Simulation summary

Calculations on a free-standing (001) film of 2 cation layers cut from monoclinic (P21/c) ZrO2 (bare) with PBEsol in Quantum ESPRESSO on r2SCAN+rVV10 geometries (remark: not checked against measurements; it may have no barrier to the lower form; only metastable) yield a surface formation energy (mean of both faces) of 1.7 J/m2.
Calculations on a Cl atom (in Cl2MoO; bonded to Mo) of the adsorbed product of the step O-MoOCl3* + H → O-MoOCl2* + HCl (earlier: MoOCl4 binds at O-H and loses Cl as HCl) on α-cristobalite SiO2(101) with 4.9 single silanols per nm² (coverage 0.61 per nm²) with HSE06 ΔSCF on r2SCAN+rVV10 geometries (remark: not checked against measurements; the product may have lower forms) yield a Cl 2p3/2 binding energy minus that of Cl bonded to Mo in gaseous MoOCl4 of -1.42 eV.
With ωB97M-V//ωB97X-D3(BJ), we obtain for the gas-phase dissociative ionization e⁻ + HfF4(py) → HfF4 + pyridine⁺ + 2 e⁻ (py: pyridine) (remark: not checked against measurements) a 0 K thermochemical threshold energy of 10.25 eV.
With rev-vdW-DF2, we obtain for an ordered monolayer of the amine C4H11N (R-NH2 → RNH2*, R = butyl) on bare Cu(111) (remark: not checked against measurements; a small difference, which magnifies errors; at one density or more, not every molecule is bonded to the surface) an incremental reaction energy per added molecule (4.55 → 5.21 nm⁻², negative if exothermic) of -0.9 eV.
With DD-RSH-CAM, we obtain for the Ge_Pb defect in tetragonal lead titanate (space group P4mm, #99) (remark: a further charge may be stable) a highest stable charge q of 2 e and a lowest thermodynamically stable charge state of 0.00 e.
With BEEF-vdW on rescaled rev-vdW-DF2 geometries, we obtain for substitutional Ti at a site 4.6 Å below the Pt(111) surface (remark: the same calculation in rev-vdW-DF2 missed its lab check on pure metals) a reaction energy ΔE for host + Ti(s) → Ti-substituted host + Pt(s) of -3.82 eV.
With r2SCAN with half a core hole, we obtain for an O atom (neighbours Ga at 1.88 Å (which has 5 O), Zn at 2.08 Å (4 O), In at 2.12 Å (5 O), Zn at 2.44 Å (5 O)) in non-crystalline InGaZnO4 (defect-free, quenched sample 7, 1 eV broadening, energy scale calibrated to ZnO's measured peak) (remark: not checked against measurements; a learned potential made the glass) a σ_peak (O K-edge absorption, 1st of 2 peaks) of 1.17 Mb and a X-ray absorption cross-section σ at the 2nd of 2 O K-edge peaks of 0.95 Mb.
With transition-state theory on r2SCAN+rVV10, we obtain for the reaction C2H4(g) → C2H4* (addition to dangling bonds; one C atom bonds to each site) at two neighbouring top atoms (bare C and bare C) on otherwise H-covered 4H-SiC(000-1) (0.98 nm² cell) (remark: this method missed its lab check on barriers; a spin crossing wasn't calculated; its electronic state is in doubt) a common logarithm of the barrier-crossing frequency per free site, in s⁻¹, from the gas at 1 Torr and 1100 °C of 2.9, a common logarithm of the barrier-crossing frequency per free site, in s⁻¹, from the gas at 1 Torr and 1350 °C of 2.9 and a common logarithm of the barrier-crossing frequency per free site, in s⁻¹, from the gas at 1 Torr and 1600 °C of 3.0.
With r2SCAN+rVV10, we obtain for an orthorhombic (Pca2_1) Hf0.5Zr0.5O2(001) ferroelectric capacitor with O-terminated IrO2(100) electrodes at zero bias (8 cation planes thick, ordered alloy, rutile IrO2 strained to fit the film, abrupt single-domain model, polarization counted from cubic fluorite, at the interface that the polarization points toward) (remark: not checked against measurements; the film became distorted at an interface; the film reconstructed here) an areal density of contacts between zirconium in the film and iridium in the electrode of 7.6 per nm², a minimum d(Zr–Ir) across the interface (film Zr, electrode Ir) of 2.95 Å and an average Zr–Ir contact length (Zr in the film, Ir in the electrode) of 3.26 Å.
With r2SCAN+rVV10//rev-vdW-DF2, we obtain for the elementary step N2H4* → 2NH2* on the Mo(321) surface (remark: the same calculation in rev-vdW-DF2 missed its lab check) a forward barrier Ea,fwd, referenced to the adsorbed reactant of 0.21 eV and an apparent activation energy relative to the gas-phase reactant of -1.85 eV.
Calculations on a Zn atom (neighbours O at 1.99, 2.06, 2.13 and 2.19 Å; H at 1.79 Å; nearest metal Zn at 2.86 Å; 1.79 Å from the defect) at interstitial H (charge 0; as H on metal; nearest metals Zn at 1.7 Å, Zn at 1.8 Å, Zn at 2.4 Å, Zn at 2.7 Å and Zn at 3.4 Å) in amorphous oxide of Ga and Zn in the atomic ratio 1:5 with HSE06 on r2SCAN geometries (remark: a learned potential made the glass; the structure isn't a minimum in HSE06; this form is never the stable one in HSE06) yield an atomic s spin population ρs in the PAW sphere of -0.002 electrons, a p component of the local spin magnetization in the PAW sphere of 0.006 electrons and an on-site d spin population (PAW sphere) of 0.032 electrons.
With HISS, we obtain for an O vacancy with added H near the interface of amorphous HfO2 on amorphous InGaZnO4 (0.0 Å into the amorphous HfO2 from interface 1) (remark: one site in one model; shallow levels aren't counted; the passivant doesn't stay bonded at the defect; includes a wider rearrangement of the stack; its depth differs with its charge) a thermodynamically stable charge state with EF at the valence band maximum of amorphous InGaZnO4 of 3 e and a stable charge state at the CBM of amorphous InGaZnO4 of 1 e.
Calculations on BaPb (space group Cmcm, #63) (r2SCAN structure, axes c < a < b) with LAK yield a ρ₀λ product along a (constant mean free path approximation) of 54.5 ×10⁻¹⁶ Ω m², a b-axis ρ₀λ figure of merit in the constant-mean-free-path approximation of 178 ×10⁻¹⁶ Ω m², a ρλ along the c axis at constant λ of 41.5 ×10⁻¹⁶ Ω m² and a resistivity times electron mean free path (same λ for all states, from the directional mean of the conductivity) of 62.4 ×10⁻¹⁶ Ω m².
Calculations on the reaction SiH3I* → SiH2I* + H* on Si-terminated PtSi(011) (axes b < a < c) with harmonic transition-state theory on r2SCAN+rVV10//rev-vdW-DF2 (remark: the same calculation in rev-vdW-DF2 missed its lab check on barriers) yield a 200 °C forward rate constant, log10(k/s⁻¹) of 8.4, a 300 °C forward rate constant, log10(k/s⁻¹) of 9.0, a 400 °C forward rate constant, log10(k/s⁻¹) of 9.5, a log10 of the backward rate constant in site⁻¹ s⁻¹ at 300 °C and unit coverages of -3.8 and a log10 of the reactive sticking probability at 300 °C of -2.0.
Calculations on the acid dissociation [Zn(H2O)6]²⁺ ⇌ [Zn(OH)(H2O)5]⁺ + H⁺ in water with PBE0-D3(BJ)/SMD//B3LYP-D4 with 12 explicit outer waters (remark: the same calculation in ωB97M-V/SMD missed its lab check; the method's mean absolute error on like measurements is 2.2 log units) yield a pK_a at 25 °C of 5.6.
With HSE06, we obtain for GaN (wurtzite), Zn content 12.5% and Hf content 12.5% of cation sites (stress-free, one quasi-random Ga36Zn6Hf6N48 cell) (remark: not checked against measurements) an ε11^S (static, ⊥ c) of 10.12 and an ε33^S (static) of 13.07.